When Ca3MnIrO6 (R-3c) is calculated with PBE+U, the highest spin moment of any atom is 4.500 Bohr magnetons. We ran GFN1-xTB (tight binding) on Si₂GeSn (P3m1, #156) (under biaxial strain of +2.4% in the (101̄0) plane, other dimensions fixed) and found that its strain energy E_s is 13.31 meV/atom and its half-trace of the in-plane stress tensor (compression negative) is 3.293 GPa.